Simulation summary

## SrAu2Se2 (I41/amd), (103) surface, against: water
band alignment in G0W0 (on r²SCAN's bands) results
margin for making hydrogen at pH 7 by G0W0: 0.78 eV
margin for making oxygen at pH 7 by G0W0: 0.81 eV
limiting margin for splitting neutral water by G0W0: 0.78 eV

## K3SbSe3 (P213), (100) face
band alignment in G0W0 (on r²SCAN's bands) results
remark: about 0.7 eV less on a face of like energy
margin for making hydrogen at pH 7 by G0W0: 2.51 eV

## SnNbO4 (Cm), (010) surface, against: water
band alignment in G0W0 (on r²SCAN's bands) results
margin for making hydrogen at pH 7 by G0W0: -0.36 eV
margin for making oxygen at pH 7 by G0W0: 1.52 eV
limiting margin for splitting neutral water by G0W0: -0.36 eV

## Bi2PdCs2 (Cmcm), (010) face
band alignment in G0W0 (on r²SCAN's bands) results
remark: about 0.3 eV less on a face of like energy
margin for making hydrogen at pH 7 by G0W0: 2.18 eV